DFT results

Na2CuO2 in Cmc2_1 | r2SCAN | bulk elastic modulus 74 GPa
Fe2MnGa in P4/mmm | r2SCAN | maximum local magnetic moment 3.16 μB | magnetisation μ_0M 1.88 T | abs(P(E_F)) 68 % | lowest energy among non-FM spin configurations, referenced to FM 29 meV per magnetic atom
Ti6Ga2O in Fm-3m | r2SCAN | mass per unit volume 5.55 g/cm3 | E_hull (compound itself excluded from the hull) 27 meV atom⁻¹ | energy of cohesion 5.01 eV atom⁻¹
MnPtSb6 in C2/m | r2SCAN | maximum local magnetic moment 3.41 μB | magnetisation μ_0M 0.00 T | abs(P(E_F)) 0.00 % | lowest energy among non-FM spin configurations, referenced to FM -121 meV per magnetic atom
ZrSnO4 in P2/c, element: Zr | harmonic phonons in HSE06 (as a correction to r2SCAN's) | wavenumber of the lowest-lying q = 0 optical phonon at the HSE06 level (negative for an unstable mode) 139 1/cm | highest zone-centre mode wavenumber from HSE06 neglecting LO/TO splitting 761 1/cm | HSE06 frequency of the lowest cell-doubling zone-boundary mode (imaginary modes shown as negative) 77 1/cm | frequency of the most unstable phonon mode in HSE06 (negative, or 0 if all modes are stable) 0 1/cm | highest phonon wavenumber from the HSE06 hybrid functional 767 1/cm | ⟨ω_ph⟩ (HSE06) 374 1/cm
Mo9NiSi6 in I-42m | r2SCAN+rVV10 | width of the photon-energy interval showing hyperbolic behaviour 0.00 eV | C* (CIE L*C*h) 6 | L* colour parameter 80 | CIE a* 1 | b* 6 | smallest principal plasma frequency ħω_p 1.99 eV
MgBeSn2As4 in I-4 | r2SCAN+rVV10 | total magnetic moment per atom 0.00 μB/atom
AuPb4 in Ccce | Meep, on r2SCAN | wire-grid ER (193 nm) 4.6 dB | wire-grid pass-axis transmission (193 nm) 25 %